{"formula": "anatase titania", "case": "titanium-site aluminum, charge +1, spin 1, about Cs symmetry, nucleus: O with 3 Ti at 1.91 to 2.02 Å, 2.71 Å from the atom with the most spin, mean of 2 alike", "xc": "HSE06", "remark": "a lower, rearranged state exists", "isotropic hyperfine interaction with the oxygen-17 nucleus [MHz]": -5.81, "¹⁷O dipolar hyperfine coupling T (A∥ = a_iso + 2T) [MHz]": -4.06, "C_Q(¹⁷O) [MHz]": 1.41, "EFG asymmetry (V_xx − V_yy)/V_zz": 0.53, "net unpaired spin inside the atomic Voronoi polyhedron [electrons]": 0.051, "s-projected spin magnetization within the atom's PAW sphere [electrons]": 0.002}
{"formula": "cobalt disilicide", "sg": "Fm-3m", "case": "freestanding 1.24-nm-thick (100)-oriented thin film, 9 atomic layers, both faces Si-terminated, with 7.1 N atoms/nm² adsorbed in an ordered layer on the top face, 300 K, current along [011]", "xc": "PBEsol on rescaled r2SCAN geometries", "remark": "not checked against measurements", "ballistic-limit G/W (chemical potential shift Δμ = -0.2 eV) [G₀/nm]": 10.0, "ballistic-limit G/W (chemical potential shift Δμ = -0.1 eV) [G₀/nm]": 9.47, "ballistic-limit G/W (chemical potential shift Δμ = +0.1 eV) [G₀/nm]": 8.85, "ballistic-limit G/W (chemical potential shift Δμ = +0.2 eV) [G₀/nm]": 8.79}
{"formula": "α-cristobalite SiO2(101) with 2.4 OSiMe3 and 2.4 OH per nm²", "case": "etch step (*O)Si(CH3)3 + HCl(g) → (*O)SiCl(CH3)2 + CH4(g) (HCl replacing CH3), 1.63 nm² cell", "xc": "ωB97M-V//r2SCAN+rVV10 with a CCSD(T) cluster correction", "remark": "r2SCAN+rVV10 missed its lab check on barriers", "activation energy from the adsorbed state [eV]": 2.01, "TS energy relative to separated reactants [eV]": 1.55, "activation energy of the reverse reaction, measured from the adsorbed products [eV]": 2.99, "overall barrier including desorption (largest rise from any state to a later one) [eV]": 2.01}
{"formula": "amorphous In-Zn oxide (In:Zn = 1:2)", "case": "Zn atom (bonded to 4 O; 2.86 Å from the defect) at interstitial H (charge -1; as a hydroxyl; nearest metals In at 2.6 Å, Zn at 2.7 Å, In at 2.8 Å, Zn at 2.8 Å and Zn at 2.9 Å)", "xc": "LAK on r2SCAN geometries", "remark": "such values missed their lab check; a learned potential made the glass; metals trap two of the electrons, and in HSE06 such forms are almost never as stable as charge +1; includes a lasting rearrangement of the glass; the sign means little, as η is near 1", "⁶⁷Zn quadrupole coupling C_Q (eQV_zz/h) [MHz]": 22.6}
{"formula": "reactant complex of the gas-phase oxidative addition CoCp(CO) + NH3 → CoH(NH2)Cp(CO)", "case": "triplet", "xc": "PW6B95-D3(BJ)//ωB97X-D3(BJ)", "remark": "not checked against measurements", "298 K enthalpy referenced to the isolated reactants [kJ/mol]": -49.1}
{"formula": "Mg adatom on a free-standing h-BN monolayer with a 21.8° 5-7 grain boundary with N-N bonds", "xc": "r2SCAN+rVV10", "remark": "this method missed its lab check", "E_ads at the most favorable site, referenced to the isolated atom, positive for binding [eV]": 0.51, "energy of the Mg atom at its global minimum site, bulk Mg as reference [eV]": 1.30, "ΔE_min (ref. adatom on pristine sheet) [eV]": -0.37}
{"formula": "a-InGaZnO (In:Ga:Zn = 3:1:2)", "case": "In atom (bonded to 6 O at 2.06 to 2.41 Å), defect-free, quenched sample 1", "xc": "HSE06 on r2SCAN geometries", "remark": "such values missed their lab check, which had only other elements; a learned potential made the glass", "¹¹⁵In C_Q [MHz]": 273}
{"formula": "gaseous Rh(NMe2)3⁻", "case": "doublet, anion of: tris(dimethylamido)rhodium", "xc": "ωB97X-D3(BJ)", "Rh partial atomic charge (Hirshfeld) [e]": 0.28, "least positive Hirshfeld partial charge on a dimethylamido (NMe2) ligand [e]": -0.46, "highest Hirshfeld charge on an NMe2 ligand [e]": -0.37, "Hirshfeld spin population ρ_spin(Rh)": 0.70, "minimum Hirshfeld spin population on a single dimethylamido ligand": 0.07, "highest sum of Hirshfeld atomic spin populations over one dimethylamido ligand": 0.12}